Calculated properties

Calculations on the (11$\bar{2}$0) face of Mg$_2$Cd$_3$S$_5$ (No. 166) (3.8 Å thick film) with PBEsol yield a surface energy of 0.59 J/m2.
Calculations on the (110) face of Ti$_4$IrRh (No. 123) (8.6 Å thick film) with PET-OMat-S (machine-learned potential) yield a surface energy of 1.89 J/m2.
Calculations on the (110) face of Y$_4$IrAg$_3$ (No. 123) (7.4 Å thick film) with PBEsol yield a surface energy of 1.13 J/m2.
With vdW-DF3-opt2, we obtain for the (010) surface of La3Ru2Cu4 (C2/m) (6.3 Å film) (remark: doubtful: it includes the strain energy of another functional's geometry) a surface energy of 1.35 J/m2.
With r2SCAN+SOC, we obtain for the (110) face of NbPt$_2$ (No. 71) (6.8 Å thick film) (remark: doubtful: it includes the strain energy of another functional's geometry) a surface energy of 1.92 J/m2.
With r2SCAN, we obtain for the (001) face of Ca$_2$Ir$_2$GaAl (No. 15) (4.2 Å thick film) a surface energy of 1.11 J/m2.
With PET-OMAD-S (machine-learned potential), we obtain for the (010) face of BaSn$_2$Te$_3$ (No. 2) (7.0 Å thick film) a surface energy of 0.45 J/m2.
Calculations on the (100) face of Mg$_2$CdZn$_2$S$_5$ (No. 119) (3.9 Å thick film) with PBEsol yield a surface energy of 0.46 J/m2.
With PBEsol, we obtain for the (11$\bar{2}$0) face of YTlSeTe (No. 187) (4.2 Å thick film) a surface energy of 0.44 J/m2.
Calculations on the (100) surface of Rb3NiO2 (P42/mnm) (9.3 Å film) with PBEsol yield a surface energy of 0.41 J/m2.
With LDA, we obtain for the (100) face of Rb$_3$AuSn$_4$ (No. 59) (7.1 Å thick film) (remark: doubtful: it includes the strain energy of another functional's geometry) a surface energy of 0.29 J/m2.
Calculations on the (101) face of La$_2$Rh$_2$Pd (No. 127) (12.0 Å thick film) with HSE06 (remark: doubtful: it includes the strain energy of another functional's geometry) yield a surface energy of 0.94 J/m2.
Calculations on the (0001) face of YZr$_3$ (No. 194) (10.4 Å thick film) with SevenNet-l3i5 (machine-learned potential) yield a surface energy of 0.73 J/m2.
With r2SCAN, we obtain for the (10$\bar{1}$0) face of TaIrCo (No. 194) (3.7 Å thick film) a surface energy of 2.63 J/m2.
Calculations on the (101) surface of Ti4Pd (I4/mmm) (9.1 Å film) with PET-OMAD-S (machine-learned potential) yield a surface energy of 1.95 J/m2.
With MACE-MPA-0 (machine-learned potential), we obtain for the (100) surface of BiSO (I4/mmm) (5.9 Å film) a surface energy of 0.55 J/m2.
Calculations on the (100) face of ThAu$_2$Si$_2$ (No. 139) (6.5 Å thick film) with r2SCAN yield a surface energy of 1.24 J/m2.
With r2SCAN, we obtain for the (001) surface of LaAs2 (P21/c) (10.2 Å film) a surface energy of 1.00 J/m2.
Calculations on the (100) face of Ba$_2$HfSe$_4$ (No. 139) (12.8 Å thick film) with PET-OMAD-S (machine-learned potential) yield a surface energy of 0.40 J/m2.
With SevenNet-l3i5 (machine-learned potential), we obtain for the (100) face of CaNi$_2$In$_2$ (No. 139) (4.3 Å thick film) a surface energy of 0.63 J/m2.
With r2SCAN+SOC, we obtain for the (001) face of Zr$_8$Bi (No. 139) (8.4 Å thick film) (remark: doubtful: it includes the strain energy of another functional's geometry) a surface energy of 1.52 J/m2.
With PBEsol, we obtain for the (101) face of Hf$_4$CoP (No. 124) (4.0 Å thick film) a surface energy of 2.01 J/m2.
Calculations on the (100) face of Sc$_5$SiTe$_4$ (No. 87) (18.2 Å thick film) with r2SCAN yield a surface energy of 0.83 J/m2.
With MS-B86bl, we obtain for the (110) face of InAu$_2$Sb (No. 123) (8.4 Å thick film) (remark: doubtful: it includes the strain energy of another functional's geometry) a surface energy of 0.35 J/m2.
With MACE-MPA-0 (machine-learned potential), we obtain for the (110) face of L10 FeNi (No. 123) (5.2 Å thick film) a surface energy of 2.39 J/m2.
With r2SCAN, we obtain for the (001) face of SrIrO$_4$ (No. 15) (5.1 Å thick film) a surface energy of 0.63 J/m2.
Calculations on the (001) surface of Pt4Sn (Imma) (22.0 Å film) with rMS-RPBEl (remark: doubtful: it includes the strain energy of another functional's geometry) yield a surface energy of 1.70 J/m2.
Calculations on the (100) face of NbTe$_4$ (No. 124) (19.5 Å thick film) with r2SCAN+SOC yield a surface energy of 0.13 J/m2.
With PBEsol, we obtain for the (100) face of RuCo$_2$Cu (No. 119) (5.3 Å thick film) a surface energy of 2.71 J/m2.
With r2SCAN, we obtain for the (100) face of Cu$_5$In (No. 65) (3.8 Å thick film) a surface energy of 1.34 J/m2.
With HSE06, we obtain for the (001) face of ZnVO$_3$ (No. 62) (5.0 Å thick film) (remark: doubtful: it includes the strain energy of another functional's geometry) a surface energy of 0.86 J/m2.
With HSE06, we obtain for the (110) face of IrCoPtAl (No. 99) (3.9 Å thick film) (remark: doubtful: it includes the strain energy of another functional's geometry) a surface energy of 2.12 J/m2.